Simulation summary

Within rev-vdW-DF2, the band of the C-H stretch of CH bonded to two C and Hf (5 modes per cell) at the reacting site after the step Si-H* + HfCp(NMe2)3 → Si-Hf(C5H5)(NMe2)2* + HNMe2 on H/Si(100)-(2×1) at 1 ML coverage (one H on each dimerized Si) (cell covering 1.2 square nanometres) (remark: the product may have lower forms) is found to have an average length of the stretching bonds of 1.089 angstrom.
The band of the C-C stretch of CH bonded to two C and Ru (mixed with the bend of CH bonded to two C and Ru; the higher in wavenumber of 2 such; one mode per cell) at the reacting site after the step O-H* + Ru(EtCp)(dmpd) → O-Ru(EtCp)* + Hdmpd (dmpd = 2,4-dimethylpentadienyl) on α-cristobalite SiO2(101) with 4.9 single silanols per nm² (1.6 nm² cell) was studied in GGA-PBEsol (remark: the product may have lower forms), where its average length of the stretching bonds equals 1.441 angstrom.